| Compound | Symmetry | Theory | Mean distance from the Zr site to its 4 nearest neighbours [Å] |
|---|---|---|---|
| La2O7Zr2 | #12 | r²SCAN | 2.000 |
| S5TeW2Zr | #8 | HSE06+D3 | 2.501 |
| KO6PbZr2 | #15 | r²SCAN | 2.014 |
| Cu2ZrS3 | Cc | PBEsol | 2.429 |
| S4Sn3Te4Zr | #5 | PBEsol | 2.513 |